DFT results

crystal	space group	system	method	remark	heat of formation [eV per atom]	experiment
Bi1 Br2 S2 Sb1	Pmn21	-	PBE+D3(BJ)	-	-0.69	-
Ge1 Hf1 O8 Ti1 Zr1	I-4	-	DFT (LDA)	doubtful: it includes the strain energy of another functional's geometry	-3.34	-
AlGa2As3	P3m1	-	rev-vdW-DF2	doubtful: it includes the strain energy of another functional's geometry	-0.37	-
Bi2 O1 S2	-	isolated sheet	DFT (PBEsol)	-	-0.58	-
beta-HfNI	-	isolated sheet, 1L nanosheet	SevenNet-0+D3(BJ) (machine-learned potential)	-	-1.65	-
Sn2 Ta3 Zr3	Pmm2	-	DFT (PBE)	doubtful: it includes the strain energy of another functional's geometry	-0.11	-
Al1 In5 O12 W1	P1	-	DFT (PBE)	-	-1.84	-
Ba2 O9 Sn3 Sr1	P-3m1	-	DFT (r2SCAN)	-	-2.49	-
K1 O3 Sn1	P4mm	-	PBE+D3	-	-1.14	-
In6Ga2P6AsSb	Cm	-	DFT (PBE)	-	-0.23	-
Co1 In9 K1 Ni1	P-6m2	-	DFT (LDA)	-	-0.14	-
Pt2 Se6 V1	C2/m	-	PBE+D3(BJ)	-	-0.41	-
Ca1 O3 S1	Pnma	-	MACE-MPA-0 (machine-learned potential)	-	-2.29	Ca1 O3 S1 (phase not stated): formation enthalpy -1159.4 kJ/mol, or -2.4033 eV/atom (298 K)
Cr2 N5 Ti3	R-3m	-	DFT (PBE)	not the ground state	-1.18	-
Pb3 Se1 Te2	P-3m1	-	DFT (PBEsol)	-	-0.42	-
Bi6 Hf1 Sr1	P4/mmm	-	PET-OMat-S (machine-learned potential)	-	-0.11	-
Cl3 Cs2 I3 Pt1	R3m	-	DFT (PBE)	-	-1.12	-
Ga1 In1 O6 Sc2	R3	-	DFT (PBEsol)	-	-2.66	-
Al3 Co1 Ni1 Ru1	P3m1	-	DFT (PBE)	-	-0.65	-
In3Al2P5	R3m	-	DFT (PBE)	doubtful: it includes the strain energy of another functional's geometry	-0.35	-
L12 LaSn3	Pm-3m	-	PBE+D3(BJ)	doubtful: it includes the strain energy of another functional's geometry	-0.66	formation enthalpy -253.6 kJ/mol
Lu1 O3 Y1	C2/m	-	DFT (PBEsol)	-	-3.57	-
Ca3 S2 Se1	P-6m2	-	DFT (LDA)	doubtful: it includes the strain energy of another functional's geometry	-2.17	-
Fe1 Hf1 Sb2 Sc5	Amm2	-	SCAN	-	-0.53	-
Bi2 Ge1 Sb2 Sn1 Te8	C2/m	-	DFT (LDA)	doubtful: it includes the strain energy of another functional's geometry	-0.02	-
KTiZrSnO6	Cm	-	DFT (r2SCAN)	doubtful: it includes the strain energy of another functional's geometry	-2.53	-
TaVC2	P4/mmm	-	rVV10	doubtful: it includes the strain energy of another functional's geometry	-0.45	-
Au1 I1 Te2	Pmma	-	DFT (PBEsol)	-	-0.18	-
Sc4AlInN6	C2/m	-	PW91	doubtful: it includes the strain energy of another functional's geometry	-1.61	-
Mo1 O9 W2	Cmmm	-	DFT (PBE)	-	-2.06	-
F2 O2 W1	Cmcm	isolated sheet, 1L nanosheet	rev-vdW-DF2	-	-2.48	-
Bi1 Cd1 I1 S2	C2/m	-	DFT (PBEsol)	-	-0.54	-